DFT results

With DFT (PBEsol), we obtain for MoHfWO6 (P1) (remark: not the ground state; without LO-TO splitting) a top zone-centre optical mode of 884 cm⁻¹.
Calculations on AuHfSc2 (P4/mmm) with r2SCAN meta-GGA (remark: without LO-TO splitting) yield a top zone-centre optical mode of 212 cm⁻¹.
With r2SCAN meta-GGA, we obtain for Si3C2 (Cm) (biaxially strained by -0.8% in the (001) plane) (remark: without LO-TO splitting) a top zone-centre optical mode of 949 cm⁻¹.
With r2SCAN meta-GGA, we obtain for GaNaAs (C2/m) (biaxially strained by -1% in the (001) plane) (remark: without LO-TO splitting) a top zone-centre optical mode of 269 cm⁻¹.
Calculations on BiNa2KBr6 (R3) with r2SCAN meta-GGA (remark: without LO-TO splitting) yield a top zone-centre optical mode of 166 cm⁻¹.
With r2SCAN meta-GGA, we obtain for ordered Sn0.875Si0.125 (R3m) (remark: without LO-TO splitting) a top zone-centre optical mode of 324 cm⁻¹.
Calculations on VSi2 (Cmcm) with HSE06 hybrid DFT (remark: without LO-TO splitting) yield a top zone-centre optical mode of 474 cm⁻¹.
With EAM (force field), we obtain for WTi2 (I4/mmm) (biaxially strained by +1.5% in the (001) plane) (remark: without LO-TO splitting) a top zone-centre optical mode of 276 cm⁻¹.
Calculations on CuBiSeO (P4/nmm) (biaxially strained by +1.5% in the (001) plane) with DFT (PBEsol) (remark: without LO-TO splitting) yield a top zone-centre optical mode of 397 cm⁻¹.
Calculations on PbAgCsF6 (P312) with r2SCAN meta-GGA (remark: without LO-TO splitting) yield a top zone-centre optical mode of 490 cm⁻¹.
Calculations on Al3PSb2 (P3m1) (uniaxial strain ∥ [0001]: +1.6%) with r2SCAN meta-GGA (remark: without LO-TO splitting) yield a top zone-centre optical mode of 428 cm⁻¹.
With PET-OMat-S (machine-learned potential), we obtain for HfZrSbP (R3m) (remark: without LO-TO splitting) a top zone-centre optical mode of 364 cm⁻¹.
With HSE06 hybrid DFT, we obtain for Y2ZnIn (P4/mmm) (+2.4% uniaxial strain along [001], other dimensions held) (remark: without LO-TO splitting) a top zone-centre optical mode of 146 cm⁻¹.
Calculations on ordered Cd0.5Hg0.5S (R3m) with r2SCAN meta-GGA (remark: without LO-TO splitting) yield a top zone-centre optical mode of 291 cm⁻¹.
Calculations on MgCa2AsSb (Cmc2_1) (external pressure of 6 GPa) with DFT (PBEsol) (remark: without LO-TO splitting) yield a top zone-centre optical mode of 324 cm⁻¹.
Calculations on rock-salt MgSe (Fm-3m) (+5.4% shear strain between [110] and [001]) with r2SCAN meta-GGA (remark: without LO-TO splitting) yield a top zone-centre optical mode of 183 cm⁻¹.
Calculations on CdSrBaTeO6 (Cm) with SevenNet-0 (machine-learned potential) (remark: without LO-TO splitting) yield a top zone-centre optical mode of 672 cm⁻¹.
Calculations on CdBeSSe (Pmm2) with PET-OMAD-S (machine-learned potential) (remark: without LO-TO splitting) yield a top zone-centre optical mode of 514 cm⁻¹.
With DFT (PBEsol), we obtain for Zn2LaCaAs2 (P-3m1) (remark: without LO-TO splitting) a top zone-centre optical mode of 228 cm⁻¹.
Calculations on Zn2PdNi2Ca (P-3m1) with r2SCAN meta-GGA (remark: without LO-TO splitting) yield a top zone-centre optical mode of 246 cm⁻¹.
With r2SCAN meta-GGA, we obtain for ordered Ga0.25Al0.75P0.25Sb0.75 (Cm) (remark: without LO-TO splitting) a top zone-centre optical mode of 405 cm⁻¹.
Calculations on Cu2RuTa (I4/mmm) with PET-MAD-S 1.6 (machine-learned potential) (remark: without LO-TO splitting) yield a top zone-centre optical mode of 236 cm⁻¹.
With PET-OMat-S (machine-learned potential), we obtain for GaAuZr (P6_3/mmc) (remark: without LO-TO splitting) a top zone-centre optical mode of 215 cm⁻¹.
With PET-MAD-S 1.6 (machine-learned potential), we obtain for Bi2Cd2Ra (P-3m1) (remark: without LO-TO splitting) a top zone-centre optical mode of 114 cm⁻¹.